First-principles data

SnSi5 (I-4m2) by GFN1-xTB (tight binding) (remark: without LO-TO splitting) → highest zone-center phonon frequency 454 cm⁻¹
TlBiSeTe (R3m), (0001)-plane biaxial strain: -2% by r²SCAN → volume 32.3 Å³ per atom